Compound	Symmetry	Theory	Result
Pd3Au	R-3m	GGA-PBEsol	density of electronic states g(E) within roughly 0.4 eV on either side of the Fermi level 1.382 states/eV per atom; highest phonon frequency at q = 0 for the cell used in the calculation 209.4 cm^-1
titanium(II) telluride	Pnma	PBEsol+SOC	density of electronic states g(E) within roughly 0.4 eV on either side of the Fermi level 0.738 states/eV per atom
Sc2Ba2AsP	Imma	HSE	density of electronic states g(E) within roughly 0.4 eV on either side of the Fermi level 0.581 states/eV per atom
AlNi2Ta	Immm	HSE	density of electronic states g(E) within roughly 0.4 eV on either side of the Fermi level 0.390 states/eV per atom
Co2Pt5Ni	I4/mmm	r²SCAN	density of electronic states g(E) within roughly 0.4 eV on either side of the Fermi level 0.758 states/eV per atom; electron spin polarization in an energy window around EF -39.72 %; highest phonon frequency at q = 0 for the cell used in the calculation 231.6 cm^-1; maximum spin magnetic moment on a single atom 2.230 Bohr magnetons; E_mix (ref. Ni3Co and Pt3Co, both Pm-3m) -21.87 meV atom⁻¹
ZnAu2MgBa	F222	r²SCAN	density of electronic states g(E) within roughly 0.4 eV on either side of the Fermi level 0.433 states/eV per atom
BiAu2In	P1	HISS+SOC	density of electronic states g(E) within roughly 0.4 eV on either side of the Fermi level 0.331 states/eV per atom
Ta3ZrGe4Te4	I4mm	LDA (VWN)	density of electronic states g(E) within roughly 0.4 eV on either side of the Fermi level 0.434 states/eV per atom